[PBEsol] HfTi3N4 (Cmmm): calculated band-gap energy = 0.00 eV
[r2SCANh] LuBi7Ge6O24 (R3): calculated band-gap energy = 4.95 eV
[HSEsol] BaMg8Cd23Se32 (P-42m): calculated band-gap energy = 1.96 eV
[HSE06] Na2HgSiTe4 (I-4): calculated band-gap energy = 2.14 eV